First-principles data

compound, case, method, carbon-13 contact hyperfine coupling [MHz], anisotropic ¹³C HFC A_aniso (A∥ = A_iso + 2A_aniso) [MHz], N↑ − N↓ in the atom's Voronoi cell [electrons]
3C-silicon carbide, "antisite C on the Si sublattice complexed with B on the Si site (CSi–BSi), 3C polytype, charge 0, spin 1/2, about Cs symmetry, nucleus: C with 1 C at 1.57 Å and 2 Si at 1.91 Å, with the most spin", PBEsol on HSE06 geometries, 69.9, 51.6, 0.562